DFT results

With RPBE at r2SCAN's lattice, we obtain for a Ti_Si-Hᵢ pair in 4H-silicon carbide in P6₃mc, hexagonal (4H polytype, charge -1, Cs symmetry, local vibrational mode: the 3rd highest of 3) a harmonic wavenumber of 1233 cm-1.

Calculations on the band of the Ge-Si stretch of SiH2 bonded to C and Ge (one mode per cell) at the reacting site after the step SiH3CH3(g) → SiH2CH3* + H* (at the two atoms of one dimer (bare Ge and bare Ge)) on (001) face of silicon (2×1 structure, rest of the surface covered with H) (cell area 2.4 nm²) with PBEsol (remark: the product may have lower forms) yield a harmonic wavenumber of 333 cm-1.